Crystal  System  Theory  Remark  Result
reaction CpNi(C3H5)(g) + SiH2Cl2(g) → CpNiH(g) + SiHCl2CH2CHCH2(g)  -  ωB97X-D3(BJ)  -  Δ‡S at 298 K and 1 bar (triplet path, vs. separated reactants) -179.3 J/(mol K); ΔE_ZPE (triplet TS minus separated reactants) 4.1 kJ mol⁻¹
the gas-phase protolysis WOCl4 + H2O2 → WO(OOH)Cl3 + HCl  -  ωB97X-D3(BJ)  -  ΔS‡(298 K, 1 bar) relative to separated reactants on the singlet surface -165.3 J/(mol K); zero-point energy of the singlet transition state relative to the separated reactants -8.2 kJ mol⁻¹
gas-phase conversion of Rh(acac)(cod) to Rh(SiH3)2(acac)(cod) via oxidative addition of Si2H6  acac: acetylacetonate, cod: 1,5-cyclooctadiene  ωB97X-D3(BJ)  -  ΔS‡(298 K, 1 bar) relative to separated reactants on the singlet surface -181.0 J/(mol K); zero-point energy of the singlet transition state relative to the separated reactants 7.9 kJ mol⁻¹
gas-phase reaction Hf(CH3O)3Cp + Si(OH)2(OSiH3)2 → Hf(OSi(OH)(OSiH3)2)(CH3O)3 + CpH  second reactant: a molecular model of a geminal silanol; surface modeled: silica  ωB97X-D3(BJ)  -  ΔS‡(298 K, 1 bar) relative to separated reactants on the singlet surface -242.4 J/(mol K); zero-point energy of the singlet transition state relative to the separated reactants -5.8 kJ mol⁻¹
the gas-phase silylation InCp + SiH4 → In(SiH3) + CpH  -  ωB97X-D3(BJ)  -  ΔS‡(298 K, 1 bar) relative to separated reactants on the singlet surface -109.8 J/(mol K); zero-point energy of the singlet transition state relative to the separated reactants -7.4 kJ mol⁻¹
oxidative addition reaction RhCl(PF3) + NH3 → RhH(NH2)Cl(PF3) in the gas phase  -  ωB97X-D3(BJ)  -  Δ‡S at 298 K and 1 bar (triplet path, vs. separated reactants) -129.2 J/(mol K); ΔE_ZPE (triplet TS minus separated reactants) -7.8 kJ mol⁻¹
the gas-phase protolysis TaF5 + (CH3)2NNH2 → Ta(CH3N(CH3)NH)F4 + HF  -  ωB97X-D3(BJ)  -  ΔS‡(298 K, 1 bar) relative to separated reactants on the singlet surface -184.8 J/(mol K); zero-point energy of the singlet transition state relative to the separated reactants -4.5 kJ mol⁻¹
gas-phase reaction NH3 + SiH(NH2)3 → H2 + Si(NH2)4  second reactant: a molecular model of a hydride on nitride; surface modeled: silicon nitride  ωB97X-D3(BJ)  -  ΔS‡(298 K, 1 bar) relative to separated reactants on the singlet surface -166.8 J/(mol K); zero-point energy of the singlet transition state relative to the separated reactants -1.1 kJ mol⁻¹
gas-phase reaction MoCl5 + Si(NH2)4 → Mo(NH2)Cl4 + SiCl(NH2)3  second reactant: a molecular model of an amino group; surface modeled: silicon nitride  ωB97X-D3(BJ)  -  ΔS‡(298 K, 1 bar) relative to separated reactants on the doublet surface -196.5 J/(mol K); change in zero-point energy on going from the free reactants to the doublet transition state 7.7 kJ mol⁻¹
gas-phase abstraction Ni(acac)2 + CH3 → Ni(CH3C(O)CHC(CH2)O)(acac) + CH4  acac: acetylacetonate  ωB97X-D3(BJ)  a ground state's spin is unsure  activation entropy at 298 K and 1 bar (from separated reactants, quartet path) -139.4 J/(mol K); zero-point contribution to the activation enthalpy (from separated reactants, quartet path) -2.2 kJ/mol
the gas-phase ligand exchange CuCl + SiH(CH3)3 → CuH + SiCl(CH3)3  -  ωB97X-D3(BJ)  -  ΔS‡(298 K, 1 bar) relative to separated reactants on the singlet surface -148.9 J/(mol K); zero-point energy of the singlet transition state relative to the separated reactants 0.5 kJ mol⁻¹
the gas-phase oxidative addition Ni(PF3)3 + NH3 → NiH(NH2)(PF3)3  -  ωB97X-D3(BJ)  -  Δ‡S at 298 K and 1 bar (triplet path, vs. separated reactants) -128.8 J/(mol K); ΔE_ZPE (triplet TS minus separated reactants) -15.7 kJ mol⁻¹